Compound  Symmetry  Method  Result
Sr2IrZnGe6  P4mm, #99  r2SCAN meta-GGA  formation energy -0.44 eV atom⁻¹
InAsS4  I-4, #82  HSE06 hybrid DFT  calculated E_gap 2.93 eV